DFT results

MoWS$_3$O, ultrathin sheet | revPBE (remark: doubtful) | electron affinity: 4.36 eV
AlBN2 (space group Cm), (010) surface, 6.8 Å film | DFT-PBEsol | electron affinity: 2.72 eV